DFT results

## HfO₂ (monoclinic, P21/c), coherent with the (111) plane of the polar phase at -1% biaxial strain, in its own most stable orientation
HSE06 on r²SCAN+rVV10 geometries results
remark: not checked against measurements; the monoclinic phase is strongly distorted
energy above the polar Pca2_1 film: -4.7 meV per formula unit

## monoclinic (P21/c) HfO2 with Mg on 3.12% of the cation sites and compensating vacancies on 1.56% of the O sites, clamped to the polar phase's (111) plane at -3% biaxial strain, in its own lowest orientation, one quasi-random Hf31MgO63 cell
r2SCAN results
remark: not checked against measurements; the monoclinic phase is strongly distorted
energy above the polar Pca2_1 film: -27.6 meV per formula unit

## polar orthorhombic ZrO₂ with Ti substituting for 6.25% of the cations, εxx = εyy = -2% referred to the polar phase's (001) plane, this phase's own lowest-energy orientation, one SQS realization, Zr₃₀Ti₂O₆₄
r2SCAN results
remark: not checked against measurements
energy above the polar Pca2_1 film: -14.6 meV per formula unit

## barium-doped ZrO₂, antipolar orthorhombic phase (Pbca), 3.12% of cation sites doped, 1.56% of oxygen sites vacant as compensation, εxx = εyy = 0% referred to the polar phase's (001) plane, this phase's own lowest-energy orientation, one SQS realization, Zr₃₁BaO₆₃
PBEsol results
remark: not checked against measurements
energy above the polar Pca2_1 film: -10.6 meV per formula unit

## scandium-doped ZrO₂, antipolar orthorhombic phase (Pbca), 6.25% of cation sites doped, 1.56% of oxygen sites vacant as compensation, εxx = εyy = -3% referred to the polar phase's (001) plane, this phase's own lowest-energy orientation, one SQS realization, Zr₃₀Sc₂O₆₃
HSE06 on r²SCAN+rVV10 geometries results
remark: not checked against measurements
energy above the polar Pca2_1 film: -71.5 meV per formula unit